{"compound": "LaYScAlO6", "space_group": "#146", "method": "r²SCAN", "remark": "doubtful", "mean electron mass [electron masses]": 2.07}
{"compound": "zircon-type hafnium(IV) silicate", "method": "PBEsol", "remark": "doubtful", "mean electron mass [electron masses]": 4.37}
{"compound": "Mg2SnSiO6", "space_group": "#8", "method": "vdW-DF-cx", "mean electron mass [electron masses]": 0.32}
{"compound": "Zn3P2O8", "space_group": "C2/c", "method": "PBEsol", "mean electron mass [electron masses]": 0.44}
{"compound": "ditantalum pentoxide", "space_group": "#59", "system": "-1.5% biaxial strain in the (010) plane, other dimensions held", "method": "PBEsol", "mean electron mass [electron masses]": 0.40}
{"compound": "InB5N6", "space_group": "#189", "method": "r2SCAN+D3(BJ)", "mean electron mass [electron masses]": 0.40}
{"compound": "InAlO3", "space_group": "R3c", "system": "-2% biaxial strain in the (0001) plane", "method": "PBEsol", "mean electron mass [electron masses]": 0.30}
{"compound": "K2CuSb", "space_group": "#63", "method": "TASK", "mean electron mass [electron masses]": 0.49}
{"compound": "TiRuO3", "space_group": "#161", "method": "LAK", "mean electron mass [electron masses]": 1.45}
{"compound": "MgCdZn4O6", "space_group": "#8", "method": "PBEsol", "mean electron mass [electron masses]": 0.13}
{"compound": "GaI3O9", "space_group": "#173", "method": "LDA", "mean electron mass [electron masses]": 0.77}
{"compound": "MgCd2Se3", "space_group": "#4", "system": "+1% uniaxial strain along [010]", "method": "PBEsol", "remark": "doubtful: it relaxed to a cell whose proportions differ from the given one's by over 8%", "mean electron mass [electron masses]": 0.11}